Simulation summary

aminated monoclinic HfO2(001), with 3.8 bridging NH2 and 3.8 bridging OH per nm², after replacing 2.8 NH2 per nm² by F, 1.05 nm² supercell | r²SCAN+rVV10 (remark: from a provisional projection; the starting surface has a lower form) | mean F-Hf ICOHP for added fluorine bonded to 2 Hf -3.87 eV | mean F-Hf bond order (ICOBI) for added F bonded to 2 Hf 0.39